Calculated properties

Task: estimate the HSE06 hybrid DFT result for tungsten dioxide (Fm-3m).
Answer: density of states within about 0.2 eV of the Fermi level 1.307 states/eV per atom and mean Fermi velocity 2.413 10⁵ m/s

Q: What does r2SCAN meta-GGA give for CoNi2Cu2Al5 (P4mm)?
A: The density of states within about 0.2 eV of the Fermi level is 0.287 states/eV per atom and the largest spin moment on one atom is 0.857 μB.

Task: estimate the HSE06 hybrid DFT result for a (001) slab of AlFeGe (P4/nmm) (t<sub>film</sub> = 5.5 Å).
Answer: density of states within about 0.2 eV of the Fermi level 0.576 states/eV per atom

Task: estimate the rev-vdW-DF2 result for a (0001) slab of PtIr<sub>2</sub> (P-3m1) (t<sub>film</sub> = 6.7 Å).
Answer: density of states within about 0.2 eV of the Fermi level 1.714 states/eV per atom

Task: estimate the DFT-LDA result for a (10-10) slab of Al<sub>2</sub>Cu<sub>3</sub>Ti (P6<sub>3</sub>/mmc) (t<sub>film</sub> = 7.1 Å).
Answer: density of states within about 0.2 eV of the Fermi level 0.681 states/eV per atom

Task: estimate the HISS+SOC result for a (110) slab of Ni<sub>2</sub>Hf<sub>3</sub>Si<sub>4</sub> (C2/m) (t<sub>film</sub> = 10.7 Å).
Answer: density of states within about 0.2 eV of the Fermi level 0.226 states/eV per atom

Q: What does SCAN+rVV10 give for a (10-10) slab of IrZrAs (P-62m) (t<sub>film</sub> = 22.7 Å)?
A: The density of states within about 0.2 eV of the Fermi level is 0.488 states/eV per atom.

Task: estimate the HSE06 hybrid DFT result for LaPdSn (P-62m).
Answer: density of states within about 0.2 eV of the Fermi level 0.230 states/eV per atom

Task: estimate the r2SCAN meta-GGA result for a (010) slab of Ga<sub>2</sub>PdY (Cmcm) (t<sub>film</sub> = 10.0 Å).
Answer: density of states within about 0.2 eV of the Fermi level 0.452 states/eV per atom

Q: What does r2SCAN+D3(BJ) give for a two-dimensional (2D) nanosheet of Ti<sub>2</sub>PSe<sub>2</sub> (R-3m) (2-layer)?
A: The density of states within about 0.2 eV of the Fermi level is 0.389 states/eV per atom.

Task: estimate the r2SCAN meta-GGA result for a (010) film of La2AgSi (about 9 Å thick (on the ordered crystal's own axes)).
Answer: density of states within about 0.2 eV of the Fermi level 0.866 states/eV per atom

Q: What does r2SCAN+rVV10 give for a (10-10) slab of Sn<sub>2</sub>Al<sub>3</sub>CoSc<sub>3</sub> (P-62m) (t<sub>film</sub> = 6.0 Å)?
A: The density of states within about 0.2 eV of the Fermi level is 0.628 states/eV per atom.

Q: What does r2SCAN meta-GGA give for a (10-10) slab of Cu<sub>4</sub>Ti<sub>3</sub>Si<sub>2</sub> (P-62m) (t<sub>film</sub> = 5.2 Å)?
A: The density of states within about 0.2 eV of the Fermi level is 0.899 states/eV per atom.

Task: estimate the r2SCAN meta-GGA result for GaFeMnV (F-43m) (remark: doubtful).
Answer: density of states within about 0.2 eV of the Fermi level 0.738 states/eV per atom, mean Fermi velocity 2.362 10⁵ m/s, spin polarisation near the Fermi level -25.63 % and largest spin moment on one atom 3.510 μB

Q: What does r2SCAN meta-GGA give for a (11-20) slab of Al<sub>2</sub>Pt<sub>4</sub>YMg (R-3m) (t<sub>film</sub> = 8.6 Å)?
A: The density of states within about 0.2 eV of the Fermi level is 0.397 states/eV per atom.

Task: estimate the r2SCAN meta-GGA result for a (11-20) slab of AlMo<sub>2</sub>WN<sub>4</sub> (P3m1) (t<sub>film</sub> = 4.4 Å) (remark: doubtful: a missing or small moment may come from starting with too little spin, or none).
Answer: density of states within about 0.2 eV of the Fermi level 0.249 states/eV per atom